Simulation summary

With r²SCAN, we obtain for an O atom (bonded to 2 Ga and 1 Zn; 3.34 Å from the defect) at interstitial H (charge -1; as a hydroxyl; nearest metals Ga at 2.4 Å, Zn at 2.7 Å, In at 2.7 Å, In at 2.9 Å and Ga at 2.9 Å) in a-InGaZnO4 at a low density of 4.75 g/cm³ (remark: such values missed their lab check; a learned potential made the glass; it may ionize in a larger cell; metals trap two of the electrons, and in HSE06 such forms are almost never as stable as charge +1) an oxygen-17 quadrupolar coupling C_Q of 4.95 MHz and an EFG tensor asymmetry of 0.40.